Simulation summary

## Li2Ge2Te3 (space group R-3m)
r²SCANh results
computed band gap: 1.5 eV

## CsSmW2O8 (space group C2/c), (11-2) surface
r²SCAN+rVV10 results
specific surface energy: 0.9 J/m2